B atom occupying an Cu site in amorphous Cu50Zr50, site-averaged
functional: PBEsol on r2SCAN geometries
remark: not checked against measurements; a learned potential made the glass; only 2 sites gave a value; sites were chosen for an easy hop of the host's atom
migration barrier into a neighboring Cu vacancy: 1.35 eV

hafnon (HfO4Si), Ni incorporated on the Hf sublattice (NiHf), charge -1, spin 3/2, about Cs symmetry, nucleus: Hf with 8 O at 2.10 to 2.29 Å, 3.5 Å from the atom with the most spin, mean of 2 alike
functional: r2SCAN on HSE06 geometries
atomic spin population (Voronoi partitioning): 0.002 electrons

hydroxylated (111) face of MgO carrying 13.1 bridge-bonded OH groups per square nanometer, onto which 8.7 HCl per square nanometer have been adsorbed, 0.92 nm^2 surface supercell
functional: rev-vdW-DF2//r2SCAN+rVV10
remark: a rebuilt layer, which a real surface needn't reach
vacuum-level shift ΔE_vac from the unmodified surface, with the slab-interior potential as reference: 3.95 eV

bulk solid HgI2, P42/nmc, layered, Z(primitive) = 8
functional: r2SCAN+rVV10//rev-vdW-DF2
remark: the same calculation in rev-vdW-DF2 missed its lab check on differences between like compounds; melting and decomposition are ignored
log10(p_vap/Pa) at 25 °C: -2.1
log10(p_vap/Pa) at 100 °C: 0.9
log10(p_vap/Pa) at 150 °C: 2.3
log10(p_vap/Pa) at 200 °C: 3.4
subl. temp. (VP = 1 mmHg): 416 K

amorphous In-Ga oxide (In:Ga = 2:1), O atom (bonded to 2 In and 1 Ga; 3.19 Å from the defect) at interstitial H (charge -1; as H on metal; nearest metals In at 1.9 Å, In at 1.9 Å, Ga at 2.6 Å, In at 3.2 Å and Ga at 3.3 Å)
functional: HSE06 on r2SCAN geometries
remark: such values missed their lab check; a learned potential made the glass; usually not the lowest form at this charge; includes a lasting rearrangement of the glass
C_Q(¹⁷O): 3.70 MHz

non-crystalline In–Ga–Zn oxide with [In]:[Ga]:[Zn] = 1:3:6, O atom (bonded to 1 In, 1 Ga and 2 Zn; 3.90 Å from the defect) at interstitial H (charge +1; as a hydroxyl; nearest metals Zn at 2.5 Å, Zn at 2.5 Å, Zn at 2.6 Å, Ga at 3.1 Å and In at 3.6 Å)
functional: DFT (r2SCAN)
remark: such values missed their lab check; a learned potential made the glass; includes a lasting rearrangement of the glass
C_Q(¹⁷O): 2.47 MHz
asymmetry parameter η of the electric field gradient tensor: 0.77

dissociation step *CHCO → *CH + *CO on the (100) facet of Ir
functional: harmonic transition-state theory on optB88-vdW//rev-vdW-DF2
remark: the same calculation in rev-vdW-DF2 missed its lab check on barriers
log10 kf(200 °C) in s⁻¹: 8.7
log10 kf(300 °C) in s⁻¹: 9.5
log10 kf(400 °C) in s⁻¹: 10.1
log10 of the site-normalized backward rate constant in s⁻¹ at unit coverages, 300 °C: -2.6

bare bixbyite In2O3(111), etch step *OH + *OH → *O + H2O(g) (H2O forming from OH and a neighbouring OH; once the site has reacted with 2 HF), 1.78 nm² cell
functional: r2SCAN+rVV10
remark: not checked against measurements; a better way to the gas may need less; the product is barely a minimum
E_des of the gaseous product: 1.34 eV

hydrogen-free diamond(100) (2×1) symmetric-dimer surface, C atom (in CH2AlCl; bonded to 2 H and Al, and to C of the surface) of reacted AlMe2Cl (split into CH2AlCl (on C), CH3 (on C) and H (on C)), coverage = 0.99/nm2
functional: r2SCAN+rVV10
remark: other products may be lower
smallest bond length d(C–H): 1.09 Å
longest C–H bond length: 1.10 Å
d_C-Al: 1.96 Å
C–C bond length to the surface: 1.54 Å
perpendicular height above the outermost heavy atom of the adsorbate-free substrate: 1.6 Å

second transition state of HF2⁻-induced Si-O bond cleavage, with NH4⁺ present, in the SiO2 cluster model Si(OSiH3)(OH)F-OSiH3 in aqueous solution, 3 further explicit waters, etchant at 1 mol/L, its parts already together, associative path; at this point: H transfer
functional: ωB97M-V/SMD//B3LYP-D4
remark: the vibrations don't confirm a saddle
Wiberg bond order (WBO) of the silicon–oxygen bond to the leaving group: 0.45
IAO charge on the central Si atom: 1.96 e
IAO charge q(O) of the leaving atom: -0.92 e

Ti in P63/mmc, one sulfur atom captured by a single vacancy, S at a site neighboring 10 Ti
functional: DFT (r2SCAN)
d_min(S-Ti): 2.59 Å
off-center displacement of S from the vacancy at the nearest ideal Ti site: 0.40 Å

reaction Hf(NH2)CpCl3* → Hf(HCl)Cp(NH)Cl2* on Hf/N-terminated HfN(100)
functional: harmonic transition-state theory on r2SCAN+rVV10//rev-vdW-DF2
remark: the same calculation in rev-vdW-DF2 missed its lab check on barriers; the path's real top is probably higher; probably too high; only an estimate, as no saddle converged
log10 kf(200 °C) in s⁻¹: -12.9
log10 kf(300 °C) in s⁻¹: -8.1
log10 kf(400 °C) in s⁻¹: -4.7

Co(iPr-dad)2 adsorbed on Co/Si-terminated CoSi(100) precovered with 2.6 CH3 per nm², 1.56 nm² cell, iPr-dad: 1,4-diisopropyl-1,4-diazabutadiene
functional: rev-vdW-DF2
remark: the program warned about an electronic state
nearest surface Co distance from adsorbate C: 2.16 Å
maximum C-C bond length within the adsorbate: 1.54 Å
largest Co-N bond length inside the adsorbate: 1.88 Å
largest C-N bond length inside the adsorbate: 1.47 Å

AlN, Zr incorporated on the Al sublattice (ZrAl), charge -1, spin 1, about C3v symmetry, nucleus: N with 3 Al at 1.85 Å and 1 Zr at 2.34 Å, 2.34 Å from the atom with the most spin
functional: hybrid DFT (HSE06)
¹⁴N isotropic hyperfine coupling constant: -2.17 MHz
dipolar hyperfine coupling T of ¹⁴N (A∥ = A_iso + 2T): -0.54 MHz
¹⁴N nuclear quadrupole coupling constant: -0.07 MHz
atomic spin population (Voronoi partitioning): 0.066 electrons
net s-electron spin within the atom's projector augmented-wave sphere: -0.002 electrons
spin-up minus spin-down p occupation in the atom's PAW sphere: 0.002 electrons

amorphous In-Ga mixed oxide with a molar In-to-Ga ratio of 1:1, O atom (bonded to 4 Ga; to 3 Ga without the defect; 2.28 Å from the defect) at an O vacancy holding two H (charge +2; as one H on metal and a hydroxyl; the missing O was bonded to 3 Ga; nearest metals Ga at 1.9 Å, Ga at 2.0 Å, Ga at 2.4 Å, In at 3.3 Å and Ga at 3.3 Å)
functional: DFT (r2SCAN)
remark: such values missed their lab check; a learned potential made the glass
C_Q(¹⁷O): 2.70 MHz
asymmetry parameter η of the electric field gradient tensor: 0.43

gas-phase addition MoO2(acac)2 + NH3 → Mo(NH2O)(acac)2(OH), acac: acetylacetonate
functional: transition-state theory with Eckart tunneling on r2SCAN-D4//ωB97X-D3(BJ)
remark: not checked against measurements; needs a change of spin, so may be far slower; may be far slower at low pressure; a path in another spin may be far faster
log10 of the triplet-channel high-pressure limiting rate coefficient in cm³ molecule⁻¹ s⁻¹ at 100 °C: -52.2
log10 of the triplet-channel high-pressure limiting rate coefficient in cm³ molecule⁻¹ s⁻¹ at 200 °C: -44.0
log10 of the triplet-channel high-pressure limiting rate coefficient in cm³ molecule⁻¹ s⁻¹ at 300 °C: -38.6
log10 of the triplet-channel high-pressure limiting rate coefficient in cm³ molecule⁻¹ s⁻¹ at 400 °C: -34.8

amorphous In-Ga mixed oxide with a molar In-to-Ga ratio of 1:5, O atom (bonded to 1 In and 2 Ga; 3.75 Å from the defect) at an O vacancy holding one H (charge +1; as H on metal; the missing O was bonded to 1 In and 2 Ga; nearest metals Ga at 1.9 Å, Ga at 2.1 Å, In at 2.2 Å, Ga at 3.6 Å and Ga at 3.6 Å)
functional: HSE06 on r2SCAN geometries
remark: such values missed their lab check; a learned potential made the glass
C_Q(¹⁷O): 3.93 MHz

amorphous In-Ga-Zn oxide (In:Ga:Zn = 1:2:1), O atom (bonded to 1 In, 1 Ga and 2 Zn; 2.73 Å from the defect) at an O vacancy with one H 3.9 Å away (charge -1; as H on metal; the missing O was bonded to 1 In, 2 Ga and 1 Zn; the metals nearest to the vacant site are Ga at 1.8 Å, In at 2.0 Å, In at 2.2 Å, Zn at 2.5 Å and In at 3.2 Å)
functional: LAK on r2SCAN geometries
remark: such values missed their lab check; a learned potential made the glass; the structure isn't a minimum in HSE06; metals trap two of the electrons, and in HSE06 such forms are almost never as stable as charge +1
C_Q(¹⁷O): -2.17 MHz

β-Ga2O3 in C2/m, Pt incorporated on the Ga sublattice (PtGa), charge 0, spin 1/2, on the Ga site with 6 O at a mean 2.00 Å, about C1 symmetry, nucleus: Ga with 6 O at 1.93 to 2.13 Å, 3.13 Å from the atom with the most spin
functional: PBEsol on HSE06 geometries
remark: the isotropic part lacks core polarization
Fermi contact term for ⁶⁹Ga: -16.5 MHz
dipolar hyperfine coupling T(⁶⁹Ga) (A∥ = A_iso + 2T): 0.23 MHz

product complex of the gas-phase protolysis Rh(hfac)(CO)2 + HCl → RhCl(CO)2 + Hhfac, singlet; Hhfac: hexafluoroacetylacetone (enol), hfac: hexafluoroacetylacetonate
functional: ωB97X-D3(BJ)
H-O bond distance (bond that forms during the reaction): 1.00 Å
bond order (Mayer) of the H–O bond formed on going from reactants to products: 0.86

β-Si3N4(0001) with 6.0 Si-H and 6.0 NH per nm², surface N atom (bonded to 2 Si, and to O of the adsorbate; 0.3 Å above the adsorbate-free surface's top heavy atom) beside reacted O3 (split into OH (with H from the slab, on Si), O (on Si) and O (on N)), coverage = 0.67/nm2
functional: r2SCAN ΔSCF on r2SCAN+rVV10 geometries
remark: its lab check passed, but had no case like this; other products may be lower
initial-state contribution to the substrate-referenced nitrogen 1s binding-energy shift: 3.06 eV

InAl3P4 in P-43m, Li on In's site, an ordered alloy
functional: DFT (r2SCAN)
lithium Bader net charge at a total defect charge of -2: 0.85 e

amorphous Ga-Zn mixed oxide with a molar Ga-to-Zn ratio of 5:1, Zn atom (bonded to 5 O; 2.77 Å from the defect) at an O vacancy (charge +2; the missing O was bonded to 2 Ga and 2 Zn; nearest metals Ga at 2.2 Å, Ga at 2.4 Å, Zn at 2.5 Å, Zn at 2.8 Å and Ga at 3.4 Å)
functional: DFT (r2SCAN)
remark: not checked against measurements; a learned potential made the glass; without the cell's charged background, about 0.2 eV higher per unit of positive charge; with the core hole its sign may differ
Zn 1s XPS binding energy shift (initial-state approximation) referenced to the mean of all Zn sites in the defect-free film: -0.02 eV
change in the atom's initial-state Zn 1s binding energy on introducing the defect: 0.00 eV

gas-phase dissociative electron attachment e⁻ + Mn(allyl)2 → Mn(allyl)⁻ + allyl
functional: CCSD(T)//ωB97X-D3(BJ)
remark: not checked against measurements; some of this molecule's thresholds have a large triples correction; a ground state's spin is unsure
thermochemical threshold Eth(0 K): 1.48 eV

Al at the coherent interface of Ir(111) with Ru(0001), one solute atom per 0.77 nm², matched at 1:1 surface cells, rotated by 0°, Ru strained by 0.5% and 0.5%
functional: RPBE
remark: the same calculation in r2SCAN missed its lab check; an idealized interface, with no sites tried inside the Ru; the conductor would break within itself first
ΔW_sep per solute atom (Rice-Wang), solute on the Ru fracture surface, negative for embrittlement: 0.87 eV

the reaction MoF5(g) + 5/3 NH3(g) → MoN(s) + 1/3 N2(g) + 5 HF(g)
functional: RPBE//rev-vdW-DF2
remark: this method missed its lab check, putting depositions too far uphill
electronic reaction energy ΔEr: 1.57 eV
thermodynamic driving force as ΔG of reaction at 200 °C, each gas at 1 bar: -0.06 eV
thermodynamic driving force as ΔG of reaction at 300 °C, each gas at 1 bar: -0.35 eV
thermodynamic driving force as ΔG of reaction at 400 °C, each gas at 1 bar: -0.66 eV

the reaction CH3CH2I* → CH2CH2I* + H* on Ru(0001) precovered with 2.0 CH2CHCHCH2 per nm², 1.02 nm² cell
functional: rev-vdW-DF2
remark: this method missed its lab check on clean surfaces' barriers; the saddle is mainly another motion than the bond's breaking; the clean surface's value is doubtful; further bonds break past the saddle; the top lies below the separated reactants or products
TS energy shift, covered minus clean surface, gas-referenced: 0.25 eV

monoclinic ZrO2(-111) with a hydroxylated surface: terminal OH 2.3 nm⁻², bridging OH 2.3 nm⁻², H2O 2.3 nm⁻², reaction O-H* + ZnEt2 → O-ZnEt* + C2H6 (first ligand exchange), periodic surface cell, 1.33 nm²
functional: r2SCAN+rVV10
remark: other bonds change too
ZPE(TS) − ZPE(adsorbed state): -0.12 eV
ZPE correction to the transition state energy, referenced to the separated reactants: -0.13 eV
ZPE contribution to the overall reaction energy, with reactants and products both at infinite separation: -0.02 eV

W2C in P-31m, Nb migration by the vacancy mechanism, on W's site, paired with a vacancy of W
functional: RPBE on r2SCAN geometries
remark: not checked against measurements; activation energies built on it missed their lab check
barrier to long-range 3D migration: 3.03 eV
highest transition-state energy among the impurity hops, referenced to the ground-state impurity–vacancy complex: 2.93 eV

m-HfO2(-111) fluorinated to 18.3 F atoms/nm², one impact of a neutral 25 eV Kr atom, normally incident, aimed 1.14 Å from F at height 1.0 Å and 1.30 Å from Hf at depth 0.5 Å, substrate temperature 0 K, depths relative to the highest substrate atom, negative above it
functional: r2SCAN molecular dynamics
remark: the total energy wasn't well conserved; one trajectory, not a mean
rise in potential energy 295.8 fs into the simulation: 8.08 eV

wurtzite GaN in P63mc, In on Ga's site next to interstitial N, net spin 1 μB at charge +2 and 2 μB at charge +1
functional: DD-r2SCAN
remark: the pair isn't bound at some charges; such values missed their lab check
E_rel (q = +2, from the q = +1 geometry): 0.80 eV
Huang-Rhys parameter for charge state +2, from the relaxed geometry of charge state +1: 22
ħΩ (charge +2, +2/+1 configuration coordinate): 33 meV
E_rel (q = +1, from the q = +2 geometry): 1.04 eV
Huang-Rhys parameter for charge state +1, from the relaxed geometry of charge state +2: 24
ħΩ (charge +1, +2/+1 configuration coordinate): 39 meV

stepwise complex formation reaction [Pd(H2O)4]²⁺ + I⁻ ⇌ [PdI(H2O)3]⁺ + H2O in aqueous medium
functional: DLPNO-CCSD(T)/CBS//B3LYP-D4 plus ωB97M-V/SMD solvation with no outer waters
remark: the same calculation in ωB97M-V/SMD missed its lab check; the method's mean absolute error on like measurements is 9.5 log units
decadic logarithm of the complexation constant at 25 °C: 17.6